Calculated properties

When InGaAl5As7 (R3m) is calculated with GFN1-xTB (tight binding) (remark: without LO-TO splitting), the maximum zone-center phonon frequency (no LO-TO splitting) is 372 cm^-1.
When C₁₆H₈Br₂As₂O₂ (P2₁/c) is calculated with r²SCAN+D3(BJ) (remark: doubtful: the cells may differ in a second way, such as a distortion that only some of them made, so their differences needn't come from the stated change; without LO-TO splitting), the maximum zone-center phonon frequency (no LO-TO splitting) is 3630 cm^-1.
We ran SevenNet-l3i5 (machine-learned potential) on Co₃Cu₇ (Cm) (remark: without LO-TO splitting) and found that its maximum zone-center phonon frequency (no LO-TO splitting) is 282 cm^-1.
We ran PET-OMAD-S (machine-learned potential) on HfHgS2 (R-3m) (remark: without LO-TO splitting) and found that its maximum zone-center phonon frequency (no LO-TO splitting) is 319 cm^-1.
We ran MACE-MPA-0 (machine-learned potential) on ZrTa₃Si₂ (Fmm2) (remark: without LO-TO splitting) and found that its maximum zone-center phonon frequency (no LO-TO splitting) is 338 cm^-1.
When CdAu₅P (P4/mmm) is calculated with DFT (PBEsol) (remark: without LO-TO splitting), the maximum zone-center phonon frequency (no LO-TO splitting) is 214 cm^-1.
When Fe7Pt (I4/mmm) is calculated with EAM (force field) (remark: without LO-TO splitting), the maximum zone-center phonon frequency (no LO-TO splitting) is 318 cm^-1.
When hcp copper is calculated with MEAM (force field) (remark: without LO-TO splitting), the maximum zone-center phonon frequency (no LO-TO splitting) is 219 cm^-1.
When CS14 (R-3m) (at 1.5 GPa) is calculated with r²SCAN+D3(BJ) (remark: without LO-TO splitting), the maximum zone-center phonon frequency (no LO-TO splitting) is 1551 cm^-1.
We ran r2SCAN meta-GGA on chalcopyrite MgSnSb₂ (remark: without LO-TO splitting) and found that its maximum zone-center phonon frequency (no LO-TO splitting) is 256 cm^-1.
When Mn₃FePt₄ (P4/mmm) is calculated with DFT (PBEsol) (remark: not the ground state; without LO-TO splitting), the maximum zone-center phonon frequency (no LO-TO splitting) is 260 cm^-1.
When Zr5Se6Te4 (P-3m1) is calculated with rVV10 (remark: without LO-TO splitting), the maximum zone-center phonon frequency (no LO-TO splitting) is 236 cm^-1.
We ran DFT (PBEsol) on ScSn₂N₃ (P-3m1) (remark: without LO-TO splitting) and found that its maximum zone-center phonon frequency (no LO-TO splitting) is 504 cm^-1.
When NaSbTe₂ (C2/c) is calculated with MACE-MPA-0 (machine-learned potential) (remark: without LO-TO splitting), the maximum zone-center phonon frequency (no LO-TO splitting) is 136 cm^-1.
Experiment gives unstrained Ge (diamond, Fd-3m) a highest zone-centre phonon of 300.7 cm⁻¹ (single crystal, 298 K, Raman scattering). We ran MACE-MPA-0 (machine-learned potential) on 4H-germanium (P6₃/mmc) (sheared by +4.5% between the [0001] and [11-20] axes) (remark: without LO-TO splitting) and found that its maximum zone-center phonon frequency (no LO-TO splitting) is 275 cm^-1.
We ran DFT (PBEsol) on TaNbInC (P-3m1) (remark: without LO-TO splitting) and found that its maximum zone-center phonon frequency (no LO-TO splitting) is 677 cm^-1.